Computed values

With PBEsol, we obtain for the tungsten chromium nitride WCrN (space group No. 129) a theoretical bandgap energy of 0.00 eV.

Calculations on the nickel cadmium oxide Ni$_{5}$CdO$_{8}$ (space group No. 1) with PBE+U yield an E$_{form}$ of -1.05 eV per atom.

Calculations on the Fe-Co-Ni compound FeCoNi$_{2}$ (space group No. 25) with PBEsol yield an E$_{form}$ of -0.06 eV per atom.

With SCC-DFTB (tight binding), we obtain for c-Si an energy referenced to the white-tin (A5) structure of -409.4 meV atom⁻¹.

With PBEsol, we obtain for HfTi7Si8 (space group Pmmm) (+1.6% uniaxial strain along [010], other dimensions held) a density of states N(E) averaged over approximately E$_{F}$ ± 0.4 eV of 0.587 states/eV per atom, an elastic strain energy of 2.567 meV atom⁻¹ and an applied uniaxial stress (σ > 0 for tension) of 3.966 GPa.

Calculations on In$_{4}$Ga$_{2}$N$_{3}$As$_{3}$ (space group No. 8) with revTPSS yield a density of states N(E) averaged over approximately E$_{F}$ ± 0.4 eV of 0.133 states/eV per atom.

Calculations on the barium boride BaB$_{6}$ (space group No. 221) with PBEsol yield a crystal density of 4.378 g/cm^3, an average nearest-neighbour interatomic distance of 1.938 Å, a unit-cell edge length a of 4.249 Å and a ⟨d$_{NN}$⟩ (Ba site, 24-fold coordination) of 3.128 Å. Experiment gives it a density of 4.36 g/cm³ (cubic, 289 K) and a = 4.28 Å (CaB6 type, X-ray diffraction).

With r2SCAN, we obtain for NaNb$_{4}$O$_{5}$F (space group No. 123) (-2% biaxial strain in the (001) plane) a theoretical bandgap energy of 0.00 eV.

Calculations on BaTiTe2H2 (space group Pmm2) (+1.5% biaxial strain in the (100) plane) with PBE yield a lowest zone-center optical phonon frequency (negative if imaginary) of 60.81 1/cm.

With PBEsol, we obtain for RbSrLaMoO$_{6}$ (space group No. 216) an electron effective mass m* of 0.67 m₀.

Calculations on B1 CsF (at 3 GPa) with r2SCAN+rVV10 yield a reciprocal of the direction-averaged inverse hole effective mass of 1.580 m₀.

Calculations on the rubidium copper hafnium selenide RbCu$_{3}$HfSe$_{4}$ (space group No. 215) with r2SCAN (remark: doubtful: it includes the strain energy of another functional's geometry) yield an E$_{form}$ of -0.70 eV per atom.

With WC, we obtain for the tin tungsten oxide SnWO$_{5}$ (space group No. 31) a theoretical bandgap energy of 0.67 eV.

Calculations on the vanadium ruthenium silicide VRuSi (space group No. 216) with PBEsol yield an E$_{form}$ of -0.25 eV per atom.

With PBE, we obtain for Zn$_{5}$Se$_{2}$Te$_{3}$ (space group No. 8) an atomic volume of 27.0 Å³ per atom.

Calculations on fcc Mo with MEAM (force field) yield an energy relative to bcc of 165.6 meV atom⁻¹.

Calculations on SiSbI (space group No. 156) with MACE-MPA-0 (machine-learned potential) (remark: doubtful: it includes the strain energy of another functional's geometry) yield an E$_{form}$ of 0.11 eV per atom.

With CHGNet 0.3.0 (machine-learned potential), we obtain for Li2TiO3 (space group C2/c) (-1.6% biaxial strain in the (001) plane) an atomic volume of 8.7 Å³ per atom.

With r2SCAN, we obtain for cubic perovskite CsSnBr$_{3}$ (+1% biaxial strain in the (110) plane, other dimensions held) (remark: doubtful: the result may have an error that comes from the set-up or the analysis) an electron effective mass m* of 0.15 m₀.

With Stillinger-Weber (force field), we obtain for HgZn$_{3}$Se$_{2}$Te$_{2}$ (space group No. 25) (-0.5% biaxial strain in the (001) plane) an atomic volume of 26.7 Å³ per atom.

With PBE+D3(BJ), we obtain for Sn$_{3}$S$_{4}$Se$_{2}$ (space group No. 8) a unit-cell edge length a of 19.34 Å, a unit-cell parameter b of 3.727 Å, a c of 5.885 Å, a crystal density of 5.030 g/cm^3, an average nearest-neighbour interatomic distance of 2.614 Å and a lattice parameter β (conventional cell) of 90.03 deg.

Calculations on the barium titanium tin oxide Ba$_{2}$TiSnO$_{6}$ (space group No. 225) with PBEsol yield an E$_{form}$ of -2.77 eV per atom.

With LDA, we obtain for the hafnium carbide Hf$_{8}$C$_{5}$ (space group No. 166) (+2% biaxial strain in the (0001) plane) a density of states N(E) averaged over approximately E$_{F}$ ± 0.4 eV of 0.420 states/eV per atom.

Calculations on the cadmium mercury selenide CdHgSe$_{2}$ (space group No. 115) with LDA yield a crystal density of 7.043 g/cm^3, an average nearest-neighbour interatomic distance of 2.617 Å, a unit-cell edge length a of 4.286 Å, a c of 6.043 Å and a ⟨d$_{NN}$⟩ (Cd site, 4-fold coordination) of 2.611 Å.